Q: What does DFT-r2SCAN give for the Hf-Mn compound HfMn (space group Fd-3m, cubic)?
A: The V/N is 17.6 A^3/atom.

Q: What does DFT-r2SCAN give for tungsten germanide (WGe2) (space group P6222, hexagonal)?
A: The formation energy per atom is 0.22 eV per atom.

Q: What does DFT-r2SCAN give for σ-Ta2Al (space group P42/mnm)?
A: The charge-current spin polarization Pj (majority spin positive) is 0.00 %, the minimum plasma energy ħω_p over all directions is 2.12 eV, the largest principal plasma frequency is 2.58 eV, the ρλ product is 25.8 10⁻¹⁶ Ω m², the ρ × λ (best axis) is 20.8 10⁻¹⁶ Ω m² and the ρλ figure of merit along the least favorable axis is 29.3 10⁻¹⁶ Ω m².

Task: estimate the r2SCAN+rVV10 result for the (301) surface of olivine-type Cd2GeO4 (space group Pnma).
Answer: surface formation energy 1.04 J m⁻²

Task: estimate the the Boltzmann equation for a metal (r2SCAN, scaled by Ziman's formula, with PBEsol's spin-orbit correction) result for cesium iridium phosphide (CsIr2P2) (space group I4/mmm, tetragonal).
Answer: ρph(77 K) from Ziman's formula (r2SCAN, with any SOC correction) 3.11 uOhm cm

Task: estimate the r2SCAN+rVV10 result for TaWN (space group P4/nmm).
Answer: formation energy per atom -0.88 eV per atom

Task: estimate the r2SCAN+rVV10 result for barium bismuth niobium oxide (Ba10Bi7Nb3O30) (space group P-1, triclinic).
Answer: magnetization M 0.00 Bohr magnetons per atom

Q: What does DFT-r2SCAN give for the (010) facet of sodium calcium chloride (Na3Ca2Cl7) (space group Cmc21, orthorhombic)?
A: The surface formation energy is 0.31 J m⁻².

Task: estimate the DD-r2SCANH with spin-orbit coupling result for calcium silver vanadium oxide (CaAgVO4) (space group Pnma, orthorhombic).
Answer: lowest direct band-to-band transition energy minus band gap in DD-r2SCANH 0.15 eV

Task: estimate the Boltzmann equation in r2SCAN+rVV10 result for Bi2Te2S (space group R-3m, rhombohedral) (remark: relaxed again to a volume 8% larger than its try's).
Answer: fraction of the phonon thermal conductivity carried by interband tunneling at 300 K (r2SCAN BTE) 5.00 %, highest-to-lowest directional ratio of lattice thermal conductivity κl at 300 K obtained by solving the BTE with r2SCAN force constants 3.88, lowest principal lattice thermal conductivity at 300 K from the phonon Boltzmann equation with r2SCAN force constants 0.74 W/(m K), average relative linewidth ⟨Γ/ω⟩ at 300 K from the r2SCAN phonon Boltzmann equation 2.80 % and κl,avg (300 K, phonon BTE, r2SCAN) 2.16 W/(m K)

Q: What does r2SCAN+rVV10 give for the (041) facet of cesium gadolinium cadmium telluride (CsGdCdTe3) (space group Cmcm, orthorhombic)?
A: The surface formation energy is 0.40 J m⁻².

Q: What does r2SCAN+rVV10 give for Bi6TeO12 (space group R-3, rhombohedral)?
A: The V/N is 15.3 A^3/atom.